Calculated properties

We ran PET-MAD-S 1.6 (machine-learned potential) on SnGeSeTe (Pmmm) (at 4 GPa) and found that its volume per atom is 26 Å^3/atom.